Task: estimate the harmonic transition-state theory on optB88-vdW//rev-vdW-DF2 result for the reaction CH₂ICO* + O* → CHICO* + OH* on the Ru(0001) surface (remark: the same calculation in rev-vdW-DF2 missed its lab check on barriers; the barrier may be too low, as DFT didn't follow the whole path; a reactant or product has no intact minimum).
Answer: log10 of the site-normalized backward rate constant in s⁻¹ at unit coverages, 300 °C -0.9

Task: estimate the harmonic transition-state theory on optB88-vdW//rev-vdW-DF2 result for *NH₃ → *NH₂ + *H on CO*-precovered Mo(110), 12.5 CO* nm⁻² (periodic surface cell of 1.12 square nanometres) (remark: the same calculation in rev-vdW-DF2 missed its lab check on clean surfaces' barriers; the products may have a lower form, or attract).
Answer: log10 of the site-normalized backward rate constant in s⁻¹ at unit coverages, 300 °C 5.7

Task: estimate the harmonic transition-state theory on RPBE//rev-vdW-DF2 result for the reaction SiCl* → Cl* + Si* on Si-terminated tetragonal MoSi2(112) precovered with 4.8 Si per nm² (periodic surface cell of 1.24 square nanometres) (remark: an adsorbed state may be short-lived; the barrier may be far too high, as the path may not begin at the reactant's lowest pose; the surface itself rearranges; a lower path, on which other bonds change too, may exist).
Answer: log10 of the site-normalized backward rate constant in s⁻¹ at unit coverages, 300 °C 1.5